First-principles data

compound	case	method	remark	core-level Al 2p3/2 binding-energy shift (relative to the substrate's own line) [eV]
clean surface of Al2O3 in the amorphous phase	surface Al atom (bonded to 5 O; 2.4 Å below the adsorbate-free surface's top heavy atom) beside reacted BCl3 (split into BCl2 (on Al and O) and Cl (on Al)), coverage 0.90 per nm²	HSE06 ΔSCF on r2SCAN+rVV10 geometries	its lab check passed, but had no case like this; one small patch, and a learned potential made the glass; other products may be lower	0.05